Computed values

SiH₂Br₂(ads) on hex. MoSi₂(10-11) (Si-term.) by rev-vdW-DF2 -> intramolecular Br–Si bond length of the adsorbed species 2.23 Å, intramolecular Si–H bond length of the adsorbed species 1.48 Å
SiHBr₃(ads) on Si-terminated TiSi₂(111), C54 phase by rev-vdW-DF2 (remark: some starts fell apart, so it may be short-lived) -> intramolecular Br–Si bond length of the adsorbed species 2.22 Å, intramolecular Si–H bond length of the adsorbed species 1.48 Å